Simulation summary

monoclinic Zr$_{2}$TiSnTe$_{8}$ (P2/m, monoclinic), 2D sheet, 1-layer slab | DFT-LDA | WF: 5.29 eV
orthorhombic Ta$_{2}$InSe$_{2}$S$_{2}$ (Imm2, orthorhombic) | TM (remark: doubtful: it includes the strain energy of another functional's geometry) | formation energy: -0.90 eV per atom